- H_i in amorphous InGaZnO4 with a low mass density of 5.53 g/cm³, model 5 (168 atoms/cell), Fermi level at E_C, reservoir ½H2: r2SCAN (remark: a learned potential made the glass; the activation energy is too high, to judge by measurements) formation energy of the most stable site plus percolation barrier for migration, charge +1 0.05 eV